{"compound": "ZrSiN₂O", "space_group": "Cm, monoclinic", "method": "SevenNet-0 (machine-learned potential)", "heat of formation [eV/atom]": -1.7}
{"compound": "K₃AgH₂N₂", "space_group": "R3m, rhombohedral", "method": "GGA-PBE", "heat of formation [eV/atom]": 0.2}